DFT results

We ran r²SCAN on rhombohedral Sc₅Hf₃N₈ (R-3m) and found that its unit-cell parameter a is 6.371 Å, its unit-cell parameter c is 15.61 Å, its crystallographic density Dx is 7.921 g/cm3 and its mean nearest-neighbour distance is 2.243 Å. When rhombohedral SrPd₄O₈ (R-3m) (biaxial ε∥ = -3%, (0001) plane) is calculated with r²SCAN (remark: doubtful: the average over energy may be far from the value at the Fermi level itself, and can even change the other way), the electronic DOS in a window of about ±0.4 eV centered on the Fermi energy is 0.832 states/eV per atom. When tetragonal Cu₃Ni (P4/mmm) is calculated with r²SCAN, the E_f is 0.03 eV/atom. When Ba2CoB2O6 (R-3m) is calculated with r²SCAN, the net magnetic moment μ is 0.27 Bohr magnetons per atom. We ran HSEsol on rhombohedral HfTi₂Cr₂N₅ (R3m) (ordered, space group R3m, 30% unlike pairs) (remark: not the ground state) and found that its net magnetic moment μ is 0.44 Bohr magnetons per atom. We ran GGA-PBEsol on Cs2WO3 (P-62c) and found that its wavenumber of the lowest-lying optical phonon at the Brillouin zone centre (negative if imaginary) is 34.35 cm-1, its direction-averaged optical dielectric constant is 3.184, its polarization-averaged long-wavelength refractive index is 1.784 and its linear birefringence (e-ray index minus o-ray index) is 0.180. When SrPtTeO6 (P312) is calculated with r2SCAN0, the calculated bandgap energy is 5.19 eV. When Na3BiAs6Se12 (P-3) is calculated with r2SCAN+rVV10, the hole eff. mass (directional harmonic avg.) is 0.851 m₀. We ran HSE on orthorhombic Pd₅Al (Pmmn) and found that its calculated bandgap energy is 0.00 eV. When orthorhombic Li₂BeSiTe₄ (Ama2) is calculated with SevenNet-0 (machine-learned potential), the V/N is 27.6 Å^3/atom. We ran r²SCAN on rhombohedral HgZn₆S₇ (R3m) and found that its unit-cell parameter a is 3.850 Å, its unit-cell parameter c is 66.68 Å, its crystallographic density Dx is 4.756 g/cm3 and its mean nearest-neighbour distance is 2.342 Å. We ran PBEsol+DMFT on orthorhombic MoNb₃CrN₅ (Imm2) and found that its largest screened d-shell local moment in the paramagnetic phase is 2.651 μ_B and its largest instantaneous d-shell moment m_inst is 2.916 μ_B.